First-principles data

| Crystal | Space group | System | Theory | Result |
|---|---|---|---|---|
| PtCu2 | C2/m | - | optB88-vdW | density of states within about 0.2 eV of the Fermi level 0.452 states/eV per atom |
| Ti6O | P-31m | +2% strain along the [11-20] axis, no transverse cell relaxation | HISS | calculated band gap 0.00 eV |